r2SCAN+rVV10 predicts that hcp Hf [P63/mmc] has a change in relaxed volume from rev-vdW-DF2's of 0.4 %.
r2SCAN+rVV10 predicts that V [Im-3m] (remark: has imaginary modes) has a change in relaxed volume from rev-vdW-DF2's of -0.1 %.
optB88-vdW gives Al [Fm-3m] a change in relaxed volume from rev-vdW-DF2's of 1.0 %.
r2SCAN+rVV10 predicts that fluorite-type cobalt disilicide [Fm$\bar{3}$m] has a change in relaxed volume from rev-vdW-DF2's of -2.3 %.
r2SCAN+rVV10 predicts that orthorhombic rhodium monosilicide has a change in relaxed volume from rev-vdW-DF2's of -2.0 %.
r2SCAN+rVV10 predicts that Mo [Im-3m] has a change in relaxed volume from rev-vdW-DF2's of -0.4 %.
optB88-vdW predicts that hcp scandium has a change in relaxed volume from rev-vdW-DF2's of 0.0 %.
r2SCAN+rVV10 predicts that orthorhombic platinum monosilicide [Pnma] has a change in relaxed volume from rev-vdW-DF2's of -2.3 %.